Relaxed structures from a DFT study of an O vacancy near the interface of HfO2/SiO2 on Si0.75Ge0.25(001) strained to Si

They can include metastable forms and reference structures, such as a clean host or a free molecule. Learned potentials proposed many of the starting structures, and made any amorphous part.

A periodic cell (Ge44H8Hf66O259Si200, charge +2), relaxed in HSE06:
577
Lattice="10.8885 10.8885 0 -10.8885 10.8885 0 1.0626 -0.3853 38.1647" pbc="T T T"
O -8.049 13.63 0.095
O 2.84 13.625 0.103
O -2.575 8.113 0.156
Si -1.417 9.25 0.223
Si -6.851 14.729 0.234
Si 4.038 14.725 0.242
O -2.578 19.001 0.152
Si -1.42 20.137 0.217
Si 1.59 1.727 0.328
Si 1.991 7.043 0.302
Si -6.829 9.369 0.287
Si 4.06 9.37 0.293
Si 1.59 12.613 0.336
Si 1.989 17.929 0.301
Si -3.687 6.964 0.411
Si -3.689 17.851 0.407
Si -1.764 3.543 0.502
Si -3.401 12.669 0.503
Si 7.486 12.666 0.505
Si -1.761 14.432 0.504
Si 0.239 8.116 1.515
Ge -8.074 10.923 1.548
Si 0.236 19.004 1.513
Si 3.051 5.48 1.645
Ge -5.313 8.159 1.635
Ge 5.577 8.156 1.639
Si -2.394 10.915 1.646
Ge 2.814 10.92 1.557
Si 8.494 10.912 1.647
Si -5.225 13.64 1.622
Si 5.664 13.637 1.629
Si 3.049 16.367 1.646
Ge -2.597 5.363 1.744
Ge -2.598 16.251 1.743
Ge 0.053 2.729 1.765
Ge 0.052 13.616 1.771
Si -6.606 12.235 2.937
Si 4.282 12.233 2.944
Ge 1.537 4.188 2.998
Si -1.086 6.759 2.958
Si -9.382 9.502 2.974
Si 1.504 9.499 2.982
Ge -3.89 9.591 2.973
Ge 7 9.587 2.979
Ge 1.536 15.074 3.001
Si -1.088 17.647 2.96
Si -3.988 4.071 3.143
Si -6.568 6.779 3.108
Si 4.32 6.777 3.112
Si -3.991 14.958 3.142
Si -1.135 1.267 3.175
Si -1.138 12.153 3.179
Ge -2.501 8.129 4.336
Ge -7.973 13.594 4.35
Ge -2.5 19.013 4.345
Si -2.557 2.689 4.426
Si 0.179 5.477 4.438
Si -7.992 8.175 4.367
Si 2.894 8.17 4.374
Si -5.296 10.902 4.375
Si 5.592 10.901 4.382
Si -2.562 13.574 4.427
Ge 2.913 13.592 4.356
Si 0.178 16.364 4.44
Si -5.257 5.45 4.517
Si -10.646 10.816 4.473
Si 0.237 10.812 4.478
Si -5.26 16.331 4.52
Si -3.933 12.224 5.748
Si 6.958 12.23 5.747
Si 1.55 17.712 5.744
Si -1.173 4.069 5.779
Si 4.236 4.071 5.781
Si -3.861 6.809 5.815
Si 1.545 6.821 5.752
Si -6.62 9.52 5.764
Si -1.172 9.483 5.77
Si 4.263 9.518 5.769
Si -9.315 12.229 5.799
Si 1.567 12.225 5.803
Si -1.176 14.951 5.778
Si 4.238 14.965 5.776
Si -3.866 17.687 5.821
Si -1.163 20.375 5.766
Ge -2.561 10.852 7.133
Ge 8.338 10.86 7.125
Ge -5.305 13.564 7.14
Ge 5.591 13.581 7.136
Si 0.194 2.704 7.154
Ge 2.875 5.438 7.159
Si -2.5 5.451 7.163
Ge 0.149 8.106 7.167
Si -5.246 8.169 7.159
Si 5.633 8.159 7.161
Si -7.939 10.901 7.16
Si 2.939 10.896 7.167
Si 0.185 13.587 7.159
Si -2.505 16.322 7.169
Ge 2.885 16.337 7.153
Ge 0.165 19.004 7.162
Si -1.17 1.341 8.506
Ge -3.916 4.106 8.522
Si -6.581 6.784 8.523
Si 4.288 6.779 8.529
Ge -9.334 9.536 8.527
Ge 1.525 9.536 8.531
Si 6.984 9.506 8.546
Si -1.178 12.217 8.516
Ge -3.919 14.964 8.529
Si 1.521 14.959 8.539
Si 1.521 4.063 8.559
Si -1.189 6.759 8.607
Si -3.907 9.504 8.569
Si -6.619 12.22 8.592
Si 4.266 12.234 8.573
Si -1.182 17.648 8.583
Si 2.918 2.74 9.917
Si 5.585 5.41 9.925
Ge -7.928 8.144 9.929
Si -2.554 8.149 9.946
Ge 2.909 8.121 9.932
Si 8.341 8.149 9.916
Si 0.111 10.854 9.912
Si 5.669 10.893 9.914
Si 11.025 10.866 9.885
Ge -2.573 13.533 9.943
Si 2.921 13.649 9.898
Ge 8.343 13.579 9.914
Si 0.188 16.3 9.94
Si 5.609 16.33 9.939
Si 0.178 5.395 9.961
Si -5.229 10.879 9.951
Si 1.519 12.25 11.119
Si 1.527 1.336 11.151
Si 6.952 6.78 11.225
Si 4.297 9.553 11.224
Si -1.208 4.054 11.3
Si -3.926 6.791 11.284
Si 1.527 6.756 11.336
Si -6.541 9.51 11.299
Si 9.685 9.515 11.305
Si 6.977 12.242 11.349
Si -1.2 14.937 11.253
Si 4.286 14.971 11.344
Si 1.568 17.657 11.292
Si 4.282 4.061 11.368
Si -1.226 9.51 11.358
Si -3.92 12.191 11.421
Ge -7.972 10.919 12.538
Ge 2.914 10.967 12.511
Ge 0.133 13.493 12.548
Ge 0.129 2.572 12.571
Ge 5.564 8.105 12.626
Ge -2.63 16.275 12.63
Si 0.227 19.058 12.619
Ge -2.58 5.433 12.689
Si 2.924 5.453 12.711
Si 0.169 8.136 12.68
Si 8.356 10.898 12.707
Si 2.967 16.397 12.695
Ge -5.221 8.146 12.757
Si -2.585 10.822 12.82
Si -5.273 13.566 12.8
Si 5.641 13.6 12.755
Ge 1.53 14.94 13.847
Ge 1.53 3.975 13.912
Si -9.258 9.507 13.936
Si 1.595 9.559 13.869
Si -1.112 17.66 13.929
Si -1.171 6.797 14.077
Ge 6.854 9.651 14.089
Si -6.648 12.142 14.106
Si 9.759 12.11 14.134
Si -1.152 12.163 14.088
Si 4.235 12.228 14.064
Si 4.18 6.873 14.157
Si 6.972 14.948 14.159
Si -3.934 14.953 14.188
Si 4.233 17.747 14.196
Ge -3.876 9.465 14.367
Si 7.984 7.811 14.917
Si 0 5.154 15.227
Si 2.584 13.39 15.24
Si 0.007 16.073 15.207
Si 2.569 2.376 15.278
Si -2.203 2.914 15.33
Si 3.21 8.727 15.327
Si 0.526 11.029 15.319
Si -2.181 13.836 15.345
Si 0.512 0.013 15.418
Si 5.801 5.759 15.43
Si -7.636 8.677 15.407
Si -5.856 10.351 15.425
Si 4.969 10.403 15.36
Si -5.05 5.707 15.464
Si -2.646 7.776 15.643
O 1.533 12.247 15.726
O 1.515 1.241 15.837
O -1.105 4.052 15.789
O 7.048 6.82 15.774
O -1.062 14.967 15.826
O -3.831 6.694 15.921
H 0.767 5.763 16.332
H 0.798 16.73 16.265
O 3.035 3.221 16.582
O 2.96 14.183 16.606
O 0.332 10.23 16.739
H 5.384 10.76 16.745
O -2.687 13.115 16.721
O 8.142 13.061 16.68
O 2.479 8.604 16.813
H -5.61 10.788 16.829
O 0.287 20.886 16.806
O 5.116 5.494 16.878
O 5.094 16.237 16.871
O 2.502 19.404 16.901
O -1.976 8.044 17.121
Si 1.307 9.331 17.696
Si 1.32 20.081 17.802
O -0.913 16.814 17.908
O -4.379 14.567 18.023
Si 2.587 3.339 18.128
O 6.472 14.426 18.085
O 1.073 3.95 18.246
O -0.838 5.898 18.166
Si 7.86 13.6 18.177
Si -3.066 13.653 18.191
Si 2.576 14.224 18.167
Si 5.295 4.715 18.276
Si 5.304 15.518 18.293
Si -1.083 7.486 18.366
O 0.353 8.227 18.383
O 1.041 14.846 18.356
O -1.659 3.464 18.647
O 0.533 18.884 18.638
O -1.68 14.392 18.744
Si -0.441 15.413 18.658
O 3.83 4.202 18.756
Si -0.378 4.478 18.815
O 2.046 10.207 18.839
O -8.209 12.754 18.76
O 2.625 12.756 18.787
O 3.816 15.063 18.805
O -8.93 10.202 18.888
O 7.464 12.389 19.141
O -3.557 12.474 19.135
Si -0.569 17.829 19.144
O -4.97 5.574 19.453
O 5.885 5.653 19.455
Si -8.83 11.612 19.701
Si 2.079 11.566 19.73
O -1.851 7.755 19.792
O -1.766 18.569 19.939
O 0.553 1.239 20.042
O -4.278 10.118 20.122
O 0.571 11.967 20.12
O -0.274 16.362 20.096
O 6.66 10.09 20.152
O -0.161 4.726 20.381
Si -3.426 11.483 20.397
Si 7.527 11.451 20.438
O -1.832 11.222 20.525
O 9.118 11.162 20.645
Si -4.514 5.214 20.969
O -7.967 11.463 21.047
Si -4.531 16.185 20.963
O 2.964 11.448 21.067
Si -0.497 1.053 21.231
Si -0.607 12.019 21.198
O -3.053 15.603 21.209
O -3.066 4.577 21.255
Si -1.67 8.035 21.382
Hf -4.899 8.82 21.45
Hf 5.938 8.866 21.497
Si -1.714 18.985 21.527
O -0.871 13.586 21.597
O -5.596 15.136 21.611
O 5.267 15.083 21.607
O -4.517 6.69 21.655
O 6.349 6.762 21.672
O -0.525 9.034 21.742
O -3.86 12.148 21.792
O 7.053 12.109 21.82
O 3.216 16.668 21.833
O -0.532 19.937 21.816
O 3.229 5.807 21.85
Hf -1.17 4.496 21.995
O -6.744 8.246 22.011
Hf -1.181 15.487 21.986
O -0.856 2.444 22.057
O 4.101 8.283 22.071
O -1.54 6.625 22.239
O -3.032 8.589 22.181
O 2.879 3.179 22.327
O 7.811 8.655 22.262
O 1.544 18.637 22.3
Si 3.887 4.42 22.362
O 1.509 7.734 22.358
O 2.853 14.052 22.355
Si 3.879 15.289 22.369
O -1.541 17.587 22.367
O 0.186 0.334 22.514
Si 3.005 18.111 22.525
Si 2.974 7.229 22.563
O -0.205 11.346 22.623
O -5.466 10.274 22.741
O 5.338 10.329 22.767
Hf -7.744 11.962 22.948
Hf 3.143 11.953 22.977
O 0.417 15.738 23.24
O 0.397 4.827 23.316
Hf 0.641 9.284 23.321
Hf 0.723 20.18 23.326
Hf -3.306 6.663 23.473
Hf 7.539 6.692 23.52
O -8.276 9.985 23.452
O 2.518 10.011 23.456
Hf -4.296 11.749 23.679
Hf 6.573 11.763 23.717
O -5.983 12.845 23.738
O 4.896 12.873 23.771
O 1.598 1.863 23.891
O 1.522 12.713 23.87
O 3.849 4.64 24.016
O -4.414 5.04 23.982
O 3.83 15.528 24.016
O -2.005 15.738 23.998
O -4.401 15.941 24.005
Hf -0.446 1.584 24.124
O -2.03 4.892 24.098
O -2.422 12.89 24.12
O 3.326 7.25 24.23
O -5.006 7.633 24.2
O 5.851 7.648 24.224
O 8.409 12.901 24.169
O 3.346 18.141 24.194
Hf -6.439 9.218 24.291
Hf 4.4 9.235 24.316
Hf 1.831 14.733 24.33
Hf 1.853 3.864 24.353
Hf -0.454 12.373 24.399
O 0.569 7.85 24.831
O 0.561 18.752 24.823
Hf -0.461 6.059 24.889
O -2.164 7.458 24.939
O 10.651 10.645 24.898
Hf -0.464 16.954 24.869
O -0.185 10.51 24.981
O -2.182 18.33 24.968
O -4.673 10.18 25.057
O 6.21 10.175 25.064
Hf 5.047 16.832 25.149
Hf 5.035 5.943 25.177
O -7.177 11.247 25.229
O 3.702 11.238 25.219
Hf -3.379 14.505 25.159
Hf 7.504 14.526 25.176
O 0.128 3.095 25.43
O 0.141 14.053 25.462
O 1.374 5.506 25.63
O 1.387 16.417 25.565
O -4.28 12.601 25.654
O 6.587 12.585 25.706
Hf -6.338 13.092 25.868
Hf 4.553 13.105 25.893
O 2.719 13.905 26.04
O 2.735 3.029 26.056
O -5.29 14.913 26.085
O 5.59 14.919 26.085
Hf 2.149 7.335 26.192
O -7.174 8.795 26.187
O 3.705 8.8 26.212
Hf 2.16 18.226 26.169
O -4.187 6.281 26.489
O 6.696 6.284 26.499
O 3.75 6.046 26.681
O -2.306 9.766 26.675
O 8.616 9.78 26.686
O -1.085 16.886 26.745
O 3.755 16.936 26.664
O -1.092 6.029 26.771
Hf -2.591 7.593 26.941
Hf -4.094 10.637 26.927
Hf 6.828 10.649 26.93
O 1.467 0.791 27.018
Hf 8.305 7.591 26.971
Hf -0.39 10.353 27.028
Hf 10.532 10.449 26.956
O 1.437 11.667 27.014
O -2.88 14.648 27.041
O 1.285 20.026 27.033
O -2.891 3.775 27.069
O 1.298 9.122 27.071
Hf -7.867 10.484 27.079
Hf 3.01 10.493 27.094
O -0.988 12.324 27.059
O -0.949 1.476 27.203
Hf 0.948 2.727 27.332
Hf 0.976 13.614 27.347
O -6.159 11.78 27.492
O 4.697 11.788 27.509
O -4.392 8.819 27.725
O 6.523 8.821 27.729
Hf -4.364 4.93 28.061
Hf -4.362 15.805 28.053
O -0.89 8.003 28.155
O 1.948 17.8 28.221
O -0.905 18.815 28.182
O 1.952 6.906 28.253
O -3.613 12.022 28.331
O 7.274 12.04 28.343
O -0.494 14.784 28.347
O -0.491 3.934 28.363
Hf -2.005 2.513 28.546
O 2.26 3.787 28.485
Hf -2.001 13.357 28.499
O 2.271 14.689 28.476
O -5.959 14.565 28.618
O 4.926 14.569 28.611
Hf 3.392 5.471 28.667
O -2.848 6.2 28.7
Hf 3.392 16.381 28.655
O -2.842 17.056 28.699
Hf -0.92 5.873 28.902
Hf -0.911 16.736 28.902
O -5.657 6.4 29.009
O 5.237 6.389 29.008
O -8.112 9.728 29.036
O 10.623 10.332 29.027
O 2.774 9.744 29.055
O -0.257 10.36 29.067
Hf 0.835 19.403 29.14
Hf 0.857 8.516 29.169
Hf -5.278 12.771 29.363
Hf 5.615 12.784 29.369
O 0.923 1.876 29.512
O 0.945 12.772 29.503
O -3.555 14.343 29.537
Hf -5.108 8.337 29.565
Hf 5.779 8.331 29.559
O 7.311 14.369 29.57
O -5.468 10.49 29.804
O 5.427 10.487 29.806
O -7.147 12.4 30.038
O 3.751 12.408 30.057
O 0.167 6.95 30.27
O 0.19 17.819 30.264
Hf 2.362 2.967 30.368
O -1.6 12.76 30.396
O 9.276 12.766 30.427
Hf 2.379 13.871 30.366
O 2.903 5.104 30.54
O -3.493 8.212 30.538
O 7.392 8.205 30.533
O 2.908 15.998 30.532
Hf -7.264 10.373 30.683
Hf 3.643 10.379 30.696
Hf 10.898 11.376 30.744
Hf 0.028 11.398 30.771
O -1.336 4.655 30.908
O -1.325 15.537 30.904
O 0.898 20.247 31.043
O -6.467 8.489 31.056
O 4.422 8.484 31.055
O 0.902 9.363 31.067
O -5.024 13.397 31.389
O 5.868 13.393 31.404
Hf -2.94 14.134 31.539
Hf 7.942 14.135 31.568
O 1.959 0.85 31.745
O 1.069 3.685 31.824
O 1.966 11.743 31.76
O 1.078 14.572 31.819
Si -0.298 4.496 32.125
Si -3.165 8.409 32.106
Si 7.725 8.401 32.1
Si -0.29 15.382 32.125
O 3.518 3.383 32.218
O -3.81 4.928 32.242
O 3.525 14.28 32.219
O -3.807 15.809 32.225
Hf 0.277 7.868 32.325
Hf 0.281 18.752 32.309
O 2.406 7.213 32.423
O -1.709 7.846 32.372
O -0.997 11.005 32.445
O 9.887 10.987 32.432
O 2.408 18.106 32.421
O -1.706 18.726 32.356
O 7.478 9.947 32.472
O -3.409 9.958 32.467
Hf 2.525 5.185 32.622
Hf 2.533 16.081 32.621
Si -6.046 13.488 32.664
Si 4.844 13.491 32.675
O 0.361 5.811 32.773
O -3.066 12.6 32.769
O 7.82 12.591 32.788
O 0.368 16.697 32.771
O -4.376 7.596 32.917
O 6.517 7.584 32.912
O -7.671 9.842 32.853
O 3.231 9.841 32.86
O -6.623 12.002 33.013
O 4.267 12.007 33.028
O 4.74 5.948 33.095
Hf 4.064 7.948 33.132
Hf -6.827 7.958 33.134
Si -2.473 11.143 33.08
Si 8.418 11.132 33.082
Si -8.135 11.366 33.139
O 4.737 16.846 33.099
O -1.117 3.584 33.226
Si 6.389 5.933 33.241
Si 2.76 11.363 33.152
O -1.105 14.468 33.226
Si -4.504 5.944 33.25
O -5.454 14.194 34.007
O 5.434 14.199 34.017
O 0.3 8.716 34.111
O 0.298 19.597 34.1
O 1.924 0.787 34.448
O 1.928 11.665 34.46
O 2.448 5.19 34.578
O 2.449 16.081 34.575
O -3.7 5.843 34.662
O 8.267 10.943 34.702
O -2.631 10.953 34.697
O -3.693 16.716 34.652
Si -0.906 3.42 34.889
Si -0.9 14.307 34.889
O 3.427 7.594 34.981
O 3.423 18.487 34.982
O 0.621 2.876 35.229
O 0.624 13.759 35.233
O -1.26 4.894 35.43
O -1.622 7.448 35.414
O -2.09 13.375 35.417
O 8.798 13.371 35.419
O -1.253 15.781 35.43
O -1.625 18.334 35.406
O 3.487 2.522 35.484
Si -0.13 8.123 35.539
O 3.489 13.406 35.492
Si -5.778 13.669 35.534
Si 5.113 13.664 35.54
Si -0.132 19.009 35.53
Si 1.955 1.948 35.588
Si -2.401 6.046 35.625
Si 2.447 6.435 35.603
Si 1.957 12.831 35.596
Si -2.399 16.93 35.62
Si 2.445 17.325 35.602
Si -3.084 12.119 35.715
Si 7.807 12.112 35.714
O -4.693 12.446 35.658
O 6.198 12.439 35.656
O 0.943 6.968 35.88
O 0.94 17.855 35.878
O -0.076 9.183 36.797
O -5.453 14.648 36.797
O 5.439 14.641 36.805
O -0.081 20.069 36.79
O 1.864 1.24 37.039
O 1.864 12.126 37.048
O 2.839 5.851 37.07
O -3.022 5.967 37.12
O 2.836 16.739 37.069
O -3.023 16.855 37.114
H -5.118 9.556 37.244
O 8.109 11.648 37.221
O -2.778 11.65 37.219
H -0.214 3.595 37.347
H 5.774 9.562 37.254
H -0.208 14.485 37.35
O -6.883 7.889 37.988
O 4.007 7.891 37.987
